First-principles data

- BaMgAsF, (100) thin film, ~11 Å thick, indexed on the ordered crystal's axes, outermost As replaced by Bi: HSE electron affinity (EA) 2.56 eV
- BaBi2O4 (R-3m), nanosheet, 1 layer thick: PBEsol+D3(BJ) electron affinity (EA) 1.68 eV
- InCdBr3 (Pnma), (010) face, thickness t = 8.1 Å: HISS electron affinity (EA) 2.57 eV
- BaSnS3 (Pnma), (010) surface, 7.9 Å film: HSE electron affinity (EA) 3.62 eV
- GaBNP (C2/m), nanosheet, 1 layer thick: r2SCAN+D3(BJ) electron affinity (EA) 3.88 eV
- MgLa2HfO6 (R-3), (11-20) face, thickness t = 11.4 Å: HSE electron affinity (EA) 1.53 eV
- VHfTaO6 (P42nm), (100) surface, 9.5 Å film: HSE electron affinity (EA) 4.16 eV
- Sn3Se2S4 (P-1), sheet, 2 layers: r2SCAN+D3(BJ) electron affinity (EA) 5.18 eV